Computed values

Within DFT-LDA, MoSeTe (#186) is found to have a hole mass (harmonic mean over directions) of 0.968 m_e, a shear modulus (Hill average) of 36.23 GPa, a Young's modulus (Hill average) of 87.58 GPa, an elastic constant C11 of 163.3 GPa and an elastic constant C12 of 40.10 GPa.

B$_6$P$_5$N (#157) was studied in DFT (PBE), where its volume equals 11 Å³/atom.